{"compound": "Cr3Si-type Mo3Si", "system": "neutral molybdenum-site vacancy (VMo), 32-site supercell", "method": "LDA", "density of states within about 0.4 eV of the Fermi level [states/eV per atom]": 0.529}